Computed values

When the (110) surface plane of MgNi2Sc3 [No. 123] (8.9 Å thick film) is calculated with HSE06, the density of states within about 0.2 eV of the Fermi level is 0.505 states/eV per atom. We ran HSE06+D3(BJ) on Ga substituting for Hf in 1T-HfSe2 [P-3m1] (25% Ga) and found that its computed widest gap near the Fermi level is 0.265 eV and its computed gap between filled and empty levels is 0.000 eV. Experimentally, undoped HfSe2 (P-3m1) has a band gap of 1.13 eV.